{"formula": "periclase (MgO)", "case": "V_Mg–Ti_Mg, charge -1, spin 1/2, about Cs symmetry, nucleus: Mg with 6 O at 2.09 to 2.12 Å, 3.04 Å from the atom with the most spin, mean of 2 alike", "xc": "PBEsol on HSE06 geometries", "CQ(²⁵Mg) [MHz]": -0.92, "net unpaired spin inside the atomic Voronoi polyhedron [electrons]": 0.003}